Crystal  Space group  System  Functional  Remark  Substitution energy [eV]
InAl4PAs4  #8  Si atom occupying a P lattice site, sublattice concentration 1/5  PET-OMat-S (machine-learned potential)  -  1.75
MgZn7S5Te3  #8  Al atom occupying a Zn lattice site (site 4 of 7), sublattice concentration 1/14  DFT (LDA)  -  0.72
CaCu2O3  Pmmn  Au substituting for Cu, 1 in 16  r²SCAN+D3(BJ)+SOC  doubtful: it includes the strain energy of another functional's geometry  1.46
α-Sn  -  Re on a lattice site, sublattice concentration 1/32  AM05  doubtful: it includes the strain energy of another functional's geometry  3.99
PtSbTe  P213  Cu substituting for Pt, 1 in 8  SevenNet-0 (machine-learned potential)  -  1.27
CsYbS2  #194  P atom occupying a S lattice site, sublattice concentration 1/16  DFT-PBEsol  -  2.63
Föppl-structure LiO  -  Cr atom occupying a Li lattice site (site 1 of 2), sublattice concentration 1/36  r²SCAN+rVV10  -  1.41
Sb4Se3  #12  P atom occupying a Se lattice site (site 3 of 3), sublattice concentration 1/18  rev-vdW-DF2  -  0.75
CuIn4AlSe8  #111  Sb atom occupying a Se lattice site (next to 1 Cu and 2 In), sublattice concentration 1/16  mBEEF  doubtful: it includes the strain energy of another functional's geometry  1.50
In2Al2N3Sb  #6  O atom occupying a N lattice site (site 3 of 6), sublattice concentration 1/12  GAM  doubtful: it includes the strain energy of another functional's geometry  -2.83
rock salt AlN  -  Sb atom occupying an Al lattice site, sublattice concentration 1/27  DFT-PBEsol  -  8.67
paratellurite (TeO2)  -  Au atom occupying a Te lattice site, sublattice concentration 1/8  DFT-r2SCAN  -  4.26
K3NaAu2Sb2  Pm  Cd substituting for Au, 1 in 8  SevenNet-0+D3(BJ) (machine-learned potential)  -  0.22
Ga7P2As2Sb3  Cm  Ge substituting for Sb (site 1 of 3), 1 in 9  DFT-r2SCAN  -  0.23
MgRh2Pt  #123  Pb atom occupying a Mg lattice site, sublattice concentration 1/8  r²SCAN+SOC  -  1.79
CaZnO2  #62  Lu atom occupying a Ca lattice site, sublattice concentration 1/8  SevenNet-0 (machine-learned potential)  -  -0.89
ZrSnS3Se  #156  La atom occupying a Zr lattice site (site 2 of 2), sublattice concentration 1/6  rev-vdW-DF2  -  0.19
Sr5Pb3F  #69  Sb atom occupying a Pb lattice site (9-fold site), sublattice concentration 1/12  optB88-vdW  doubtful: it includes the strain energy of another functional's geometry  -1.33
Ba2AgZn3In4  #21  Ga atom occupying an In lattice site (site 2 of 3), sublattice concentration 1/12  DFT-r2SCAN  -  0.19
WCr2  #227  Ti atom occupying a Cr lattice site, sublattice concentration 1/16  MS-B86bl  doubtful: it includes the strain energy of another functional's geometry  0.14
ThSnI6  P-31c  Zr substituting for Th, 1 in 4  DFT-PBEsol  -  1.45
chalcopyrite CuAlSe2  -  Te atom occupying an Al lattice site, sublattice concentration 1/8  DFT-r2SCAN  -  4.10
Rb2PdI2Br4  #139  Cl atom occupying a Br lattice site, sublattice concentration 1/16  DFT-PBEsol  -  -0.19
HfPtS2Se2  #164  Br atom occupying a Se lattice site, sublattice concentration 1/8  MS0  doubtful: it includes the strain energy of another functional's geometry  1.11